Computed values

At the r2SCAN+rVV10 level, Cr2IrSe5 (No. 62) shows a density ρ of 7.31 g/cm3, an E_hull (compound itself excluded from the hull) of 60 meV per atom, a cohesive energy of 4.19 eV per atom and an electronic density of states at the Fermi level N(E_F) of 0.28 per eV per atom. At the r²SCAN level, ZnIn2SiN4 (No. 82) shows a density ρ of 6.22 g/cm3, an E_hull (compound itself excluded from the hull) of 53 meV per atom and a cohesive energy of 4.24 eV per atom. According to r2SCAN+rVV10, CuSe (No. 216) (no spin) has a density ρ of 5.96 g/cm3, a cohesive energy of 3.59 eV per atom and an electronic density of states at the Fermi level N(E_F) of 0.791 per eV per atom. In experiments on CuSe (P63/mmc), the cohesive energy is 603 kJ/mol (heats of formation). In experiments on CuSe (α, klockmannite, P63/mmc), the density is 6.03 g/cm³ (directly measured density). At the r2SCAN+U level, Mg6Mo2O9 (No. 2) shows a density ρ of 4.66 g/cm3 and an E_hull (compound itself excluded from the hull) of 15 meV per atom. According to r2SCAN+U, CoScZrO5 (No. 14) has a density ρ of 5.27 g/cm3 and an E_hull (compound itself excluded from the hull) of 58 meV per atom. According to r²SCAN, MnHfN2 (No. 186) has a density ρ of 8.83 g/cm3, an E_hull (compound itself excluded from the hull) of 9 meV per atom and a cohesive energy of 6.12 eV per atom. At the LAK level, MgZn2P2 (No. 164) shows a density ρ of 4.07 g/cm3. According to r²SCAN, NbAuSn2 (No. 152) has a density ρ of 10.40 g/cm3, an E_hull (compound itself excluded from the hull) of 2 meV per atom, a cohesive energy of 4.24 eV per atom and an electronic density of states at the Fermi level N(E_F) of 0.23 per eV per atom. At the r²SCAN level, Mn3GaC (Pm-3m) shows a density ρ of 6.50 g/cm3, an E_hull (compound itself excluded from the hull) of -5 meV per atom, a cohesive energy of 4.19 eV per atom and an electronic density of states at the Fermi level N(E_F) of 0.46 per eV per atom. At the r2SCAN+rVV10 level, CuTiSbS4 (No. 62) shows a density ρ of 4.26 g/cm3, an E_hull (compound itself excluded from the hull) of 49 meV per atom, a cohesive energy of 4.25 eV per atom and an electronic density of states at the Fermi level N(E_F) of 0.07 per eV per atom. According to r2SCAN+U, Cu2CoScO5 (Pna21) has a density ρ of 5.62 g/cm3 and an E_hull (compound itself excluded from the hull) of 100 meV per atom. At the r²SCAN level, Nb2Cr4C3 (No. 62) shows a density ρ of 6.85 g/cm3, an E_hull (compound itself excluded from the hull) of 60 meV per atom, a cohesive energy of 5.74 eV per atom and an electronic density of states at the Fermi level N(E_F) of 0.22 per eV per atom. At the r²SCAN level, Zr3TiN5 (No. 194) shows a density ρ of 5.91 g/cm3, an E_hull (compound itself excluded from the hull) of 116 meV per atom, a cohesive energy of 6.80 eV per atom and an electronic density of states at the Fermi level N(E_F) of 0.21 per eV per atom. At the r2SCAN+rVV10 level, Sr2MoO5 (No. 19) shows a density ρ of 4.90 g/cm3, an E_hull (compound itself excluded from the hull) of -1 meV per atom and a cohesive energy of 5.90 eV per atom. According to r²SCAN, Ti2RuO6 (Pbcn) has a density ρ of 5.22 g/cm3, an E_hull (compound itself excluded from the hull) of 67 meV per atom and a cohesive energy of 6.18 eV per atom. At the r²SCAN level, ZrTiVMn3 (No. 99) shows a density ρ of 6.19 g/cm3, an E_hull (compound itself excluded from the hull) of 45 meV per atom, a cohesive energy of 4.24 eV per atom and an electronic density of states at the Fermi level N(E_F) of 0.78 per eV per atom. At the r2SCAN+rVV10 level, BiSi2Se6 (P21) shows a density ρ of 4.83 g/cm3, an E_hull (compound itself excluded from the hull) of 31 meV per atom and a cohesive energy of 3.58 eV per atom. According to r2SCAN+rVV10, Zn2In2S5 (No. 14) (no spin) has a density ρ of 4.36 g/cm3 and a cohesive energy of 3.53 eV per atom. At the r2SCAN+rVV10 level, MnSc2HfSe6 (No. 193) shows a density ρ of 5.58 g/cm3, an E_hull (compound itself excluded from the hull) of 164 meV per atom, a cohesive energy of 4.95 eV per atom and an electronic density of states at the Fermi level N(E_F) of 0.19 per eV per atom. According to r²SCAN, Ca4SiO2 (No. 10) has a density ρ of 2.78 g/cm3, an E_hull (compound itself excluded from the hull) of 51 meV per atom, a cohesive energy of 4.71 eV per atom and an electronic density of states at the Fermi level N(E_F) of 0.00 per eV per atom. At the r²SCAN level, Ni4SbAs3 (No. 187) shows a density ρ of 8.11 g/cm3, a cohesive energy of 3.97 eV per atom and an electronic density of states at the Fermi level N(E_F) of 0.509 per eV per atom. At the r²SCAN level, MnFe4N5 (No. 119) shows a density ρ of 5.32 g/cm3, an E_hull (compound itself excluded from the hull) of 26 meV per atom, a cohesive energy of 4.79 eV per atom and an electronic density of states at the Fermi level N(E_F) of 0.17 per eV per atom. At the r2SCAN+U+rVV10 level, PtTiSF6 (No. 122) shows a density ρ of 4.94 g/cm3 and an E_hull (compound itself excluded from the hull) of 95 meV per atom. According to r²SCAN, MgNb3Fe8 (No. 156) has a density ρ of 7.60 g/cm3, an E_hull (compound itself excluded from the hull) of 36 meV per atom, a cohesive energy of 4.85 eV per atom and an electronic density of states at the Fermi level N(E_F) of 0.85 per eV per atom. At the r²SCAN level, Cu2ZrO4 (P-1) shows a density ρ of 5.26 g/cm3, an E_hull (compound itself excluded from the hull) of 209 meV per atom and a cohesive energy of 5.38 eV per atom. At the r2SCAN+rVV10 level, Cu3SiTe (No. 1) shows a density ρ of 6.46 g/cm3, an E_hull (compound itself excluded from the hull) of 43 meV per atom, a cohesive energy of 4.00 eV per atom and an electronic density of states at the Fermi level N(E_F) of 0.21 per eV per atom. According to r²SCAN, GeSi3O8 (No. 154) has a density ρ of 3.07 g/cm3, an E_hull (compound itself excluded from the hull) of 22 meV per atom and a cohesive energy of 6.08 eV per atom. At the r²SCAN level, LiBe2BO4 (No. 121) shows a density ρ of 2.99 g/cm3 and a cohesive energy of 6.08 eV per atom. According to r²SCAN, Fe4Ge3 (No. 164) has a density ρ of 7.46 g/cm3, an E_hull (compound itself excluded from the hull) of 33 meV per atom, a cohesive energy of 4.35 eV per atom and an electronic density of states at the Fermi level N(E_F) of 0.53 per eV per atom. According to r2SCAN+rVV10, Pt3CTe (No. 164) has a density ρ of 13.53 g/cm3, an E_hull (compound itself excluded from the hull) of 143 meV per atom, a cohesive energy of 5.72 eV per atom and an electronic density of states at the Fermi level N(E_F) of 0.59 per eV per atom. According to r2SCAN+D4, La4SbO4I (No. 65) has a density ρ of 6.39 g/cm3 and an E_hull (compound itself excluded from the hull) of -50 meV per atom. According to r2SCAN+rVV10, Bi2O5 (C2/c) (no spin) has a density ρ of 8.90 g/cm3, a cohesive energy of 3.57 eV per atom and an electronic density of states at the Fermi level N(E_F) of 0.036 per eV per atom.